Rb4Ag33Cl2 (P-3) by r²SCAN+rVV10 → ΔH$_{f}$ -0.2 eV atom⁻¹
Zr2SnO5 (P-1) by DFT-r2SCAN → ΔH$_{f}$ -3.1 eV atom⁻¹
Gd2GaHf3N3 (C2/m) by DFT-r2SCAN → ΔH$_{f}$ -1.4 eV atom⁻¹
La$_{2}$YMgO$_{5}$Cl (P2$_{1}$/c, #14) by r²SCAN+rVV10 → ΔH$_{f}$ -3.5 eV atom⁻¹
Li$_{3}$TlTiSe$_{4}$ (Pnma, #62) by r²SCAN+rVV10 → ΔH$_{f}$ -1.2 eV atom⁻¹
TaIr$_{5}$Zn$_{2}$ (I4/mmm, #139) by DFT-r2SCAN → ΔH$_{f}$ -0.5 eV atom⁻¹
HfTiNbC3 (Imm2) by DFT-r2SCAN → ΔH$_{f}$ -0.9 eV atom⁻¹
RbMgSiTe3 (C2/m) by r²SCAN+rVV10 → ΔH$_{f}$ -0.8 eV atom⁻¹
Cr$_{3}$(BO$_{3}$)$_{2}$ (Pnnm, #58) by DFT-HSE06 → ΔH$_{f}$ -2.1 eV atom⁻¹
Ca7Al4Ge6 (Amm2) by DFT-r2SCAN → ΔH$_{f}$ -0.6 eV atom⁻¹
Ba2CdZnTe4 (I-42m) by r²SCAN+rVV10 → ΔH$_{f}$ -1.3 eV atom⁻¹
Ba$_{3}$Ca$_{4}$H$_{12}$BrCl (P$\bar{6}$, #174) by DFT-r2SCAN → ΔH$_{f}$ -0.9 eV atom⁻¹